Task: estimate the a dielectric-dependent hybrid+SOC result for SrHf0.75Ti0.25O3/Ba0.5Pb0.5ZrO3 on Ba0.5Sr0.5Zr0.75Sn0.25O3(001) (remark: this method failed a lab check: barrier for electrons).
Answer: Ec(Ba0.5Pb0.5ZrO3) - Ec(SrHf0.75Ti0.25O3) 0.321 eV

Task: estimate the r2SCAN+rVV10 result for LaSF(001) [P4/nmm] with a TiRe(110) [Pm-3m] overlayer.
Answer: shortest film–substrate distance 2.37 Å and interface dipole (ID) 0.212 eV